Computed values

Within r2SCAN+rVV10, monoclinic Co3 Ni1 Se8 (space group C2/m) is found to have an average Bader volume per Ni atom of 10.4 Å3, an average Bader volume per Co atom of 10.1 Å3 and an average Bader volume per Se atom of 21.6 Å3.
Within r2SCAN+rVV10, Ce4FeBi2 (space group I4/mmm) is found to have an average Bader volume per Ce atom of 24.0 Å3, an average Bader volume per Fe atom of 17.7 Å3 and an average Bader volume per Bi atom of 45.0 Å3.